Simulation summary

Calculations on an isolated sheet of SnPtSe4 with PBEsol yield a ΔH_f of -0.37 eV per atom.
With HSEsol, we obtain for Ga substituting for Si (site 2 of 2) in LuSi2NbO8 in I-4m2 (1 in 6) a calculated widest DOS gap near the Fermi level E_F of 3.943 eV, a calculated gap between the highest occupied and lowest unoccupied levels of 0.000 eV and a largest local magnetic moment (spin contribution) of 0.087 μ_B.